Computed values

According to PBEsol on r2SCAN geometries, Zr-site Ga in amorphous Ru$_{50}$Zr$_{50}$ (avg. over sites) (remark: the same calculation in r2SCAN missed its lab check; a learned potential made the glass; only 1 site gave a value; sites were chosen for an easy hop of the host's atom) has a vacancy-hop activation energy relative to Zr self-diffusion (migration barrier difference minus binding energy) of -0.10 eV.

At the DFT (r2SCAN) level, Zr-site Pd in amorphous ZrB$_2$ (avg. over sites) (remark: not checked against measurements; a learned potential made the glass; some hops differ from the host atom's; some hops end in hardly any well; sites were chosen for an easy hop of the host's atom) shows a vacancy-hop activation energy relative to Zr self-diffusion (migration barrier difference minus binding energy) of -0.82 eV.